Simulation summary

compound; symmetry; system; theory; remark; result
Hf2Zr2S7Te; Pm; Ta substituting for Zr (next to 4 S and 2 Te), 1 in 4; r²SCAN; -; density of states within about 0.4 eV of the Fermi energy 0.252 states/eV per atom
hexagonal CrN (chromium nitride); P63/mmc, no. 194; (11-20) surface plane, slab thickness = 4.0 Å; GGA-PBEsol; -; density of states within about 0.2 eV of the Fermi energy 0.777 states/eV per atom
monoclinic Zn3CdMg3O7; Cm, no. 8; neutral Zn monovacancy (site 2 of 3), 28-atom supercell; HSE; -; "calculated largest Eg near the Fermi energy 1.101 eV; calculated E_gap (HOMO-LUMO) 0.540 eV; total spin moment per cell 2 μB; maximum local spin moment 0.662 μB"
Mo4SSe5Te2; P1; neutral Se vacancy (site 3 of 5), 24-atom cell, from the pure elements; r²SCAN; doubtful: it includes the strain energy of another functional's geometry; defect formation energy 3.19 eV
trigonal MoBaSbO6; P312, no. 149; (11-20) surface plane, slab thickness = 10.8 Å; r2SCAN-L; -; conduction band minimum below the vacuum level 4.35 eV
Co4Hf2SiGe3; Amm2; -; r²SCAN; -; E_form -0.43 eV/atom
rhombohedral Sn4AgNi2; R-3m, no. 166; (0001) surface plane, slab thickness = 8.8 Å; r2SCAN+rVV10; -; surface energy 1.09 J m-2
α′-InAg3; -; substitutional Rh impurity at the Ag site, substituted fraction x = 1/24; PET-OMat-S (machine-learned potential); -; energy of substitution -0.17 eV
rhombohedral Mo3Nb2; R-3m, no. 166; neutral Mo monovacancy (next to 2 Mo and 6 Nb), Nb-rich case, periodic cell with 35 atoms; HSE; doubtful: it includes the strain energy of another functional's geometry; defect formation energy 3.52 eV
tetragonal PtTiBa; P4/nmm, no. 129; substitutional Ni impurity at the Pt site, substituted fraction x = 1/8; PET-OMat-S (machine-learned potential); -; energy of substitution 1.70 eV
triclinic Bi3SbAsSe2; P-1, no. 2; -; GGA-PBEsol; -; V/N 29.6 Å³ per atom
HgZnTe2; Pmn21; (100) surface, 8.9 Å film; HSE; -; conduction band minimum below the vacuum level 3.73 eV